Calculated properties

optB88-vdW//r2SCAN+rVV10 gives H2 adsorbed on a full inhibitor layer of HCOOH (bound by HCOOH → CHO2* + ½ H2; 6.7 per nm²) on bare Cu(111) (1.48 nm² cell) (remark: r2SCAN+rVV10 missed its lab check on layers' densities and losses) a molecular adsorption energy, E(surface + molecule) − E(surface) − E(molecule) of -0.13 eV.
rev-vdW-DF2//r2SCAN+rVV10 predicts that HfCl4 adsorbed on a full inhibitor layer of acetic acid (bound by AcOH + NH2* → C2H3O2* + NH3; 4.3 per nm²) on amorphous Si₃N₄ with 4.3 NH₂ and 4.3 NH per 100 Å² of surface (lateral cell area: 1.16 nm²) (remark: not checked against measurements; one patch of a glass that a learned potential made; the slab has a lower form) has a molecular adsorption energy, E(surface + molecule) − E(surface) − E(molecule) of -1.51 eV.
r2SCAN+rVV10 predicts that tricarbonyl(2,3-dimethylbutadiene)ruthenium adsorbed on a full inhibitor layer of butanethiol (bound by BuSH → C4H9S* + ½ H2; 5.6 per nm²) on clean TiN(100) surface (lateral cell area: 1.78 nm²) (remark: not checked against measurements; its electronic state is in doubt; the reference layer relaxed to a lower form) has a molecular adsorption energy, E(surface + molecule) − E(surface) − E(molecule) of -0.45 eV.
ωB97M-V//r2SCAN+rVV10 gives HfCl4 adsorbed on a full inhibitor layer of iodoethane (bound by EtI → C2H5* + I*; 1.7 per nm²), less one molecule per cell, on amorphous HfO₂ with 6.7×10¹⁴ OH/cm² (lateral cell area: 1.19 nm²) (remark: not checked against measurements; includes a rearrangement of the surface; one patch of a glass that a learned potential made) a molecular adsorption energy, E(surface + molecule) − E(surface) − E(molecule) of -2.66 eV.
HSE06-D3(BJ)//r2SCAN+rVV10 predicts that tetrakis(dimethylamido)hafnium adsorbed on a full inhibitor layer of 3-hexyne (bound by hexyne + H* → C6H11*; 2.8 per nm²), less one molecule per cell, on Cu₂O(100) with a bridging OH density of 5.6 nm⁻², as a model of the native oxide on Cu (lateral cell area: 1.43 nm²) (remark: not checked against measurements) has a molecular adsorption energy, E(surface + molecule) − E(surface) − E(molecule) of -0.89 eV.
rev-vdW-DF2//r2SCAN+rVV10 predicts that Mo(CO)6 adsorbed on dried amorphous SiO2, with strained, exposed Si and 1.4 free OH per nm² (1.45 nm² cell) (remark: not checked against measurements; one patch of a glass that a learned potential made; the slab has a lower form) has a molecular adsorption energy, E(surface + molecule) − E(surface) − E(molecule) of -0.52 eV.
HSE06-D3(BJ)//r2SCAN+rVV10 gives Mo(CO)6 adsorbed on a full inhibitor layer of 2,2,6,6-tetramethyl-3,5-heptanedione (enol) (bound by Hthd + OH* → C11H19O2* + H2O; 1.8 per nm²) on amorphous Al2O3 with 7.2 OH per nm² (1.11 nm² cell) (remark: not checked against measurements; one patch of a glass that a learned potential made; the slab has a lower form) a molecular adsorption energy, E(surface + molecule) − E(surface) − E(molecule) of -0.43 eV.
optB88-vdW//r2SCAN+rVV10 gives butylphosphonic acid adsorbed on bare cobalt(0001) (lateral cell area: 1.47 nm²) (remark: not checked against measurements) a molecular adsorption energy, E(surface + molecule) − E(surface) − E(molecule) of -1.36 eV.
rev-vdW-DF2//r2SCAN+rVV10 gives tricarbonyl(1,3-cyclohexadiene)ruthenium adsorbed on a full inhibitor layer of butanethiol (bound by BuSH → C4H9S* + ½ H2; 5.7 per nm²), less one molecule per cell, on bare Ru(0001) (1.57 nm² cell) (remark: not checked against measurements) a molecular adsorption energy, E(surface + molecule) − E(surface) − E(molecule) of -0.40 eV.
ωB97M-V//r2SCAN+rVV10 predicts that MoO2Cl2 adsorbed on a full inhibitor layer of trimethoxy(propyl)silane (bound by Si(nPr)(OMe)3 + H* → SiC5H13O2* + CH4O; 2.3 per nm²), less one molecule per cell, on hydroxylated ZrO₂(1̄11) in the monoclinic phase, with 4.5 bridging OH/nm² (lateral cell area: 1.33 nm²) (remark: not checked against measurements) has a molecular adsorption energy, E(surface + molecule) − E(surface) − E(molecule) of -2.65 eV.
r2SCAN+rVV10 gives MoO2Cl2 adsorbed on a full inhibitor layer of methoxytrimethylsilane (bound by SiMe3(OMe) → SiC4H11O* + ½ H2; 2.6 per nm²) on bare Mo(110) (1.54 nm² cell) (remark: not checked against measurements) a molecular adsorption energy, E(surface + molecule) − E(surface) − E(molecule) of -4.60 eV.
HSE06-D3(BJ)//r2SCAN+rVV10 gives MoCl5 adsorbed on a full inhibitor layer of butanethiol (bound by BuSH + OH* → C4H9S* + H2O; 4.1 per nm²) on amorphous MoO₃ with an OH density of 4.1 nm⁻², as a model of native Mo oxide (lateral cell area: 1.46 nm²) (remark: not checked against measurements; one patch of a glass that a learned potential made) a molecular adsorption energy, E(surface + molecule) − E(surface) − E(molecule) of -0.90 eV.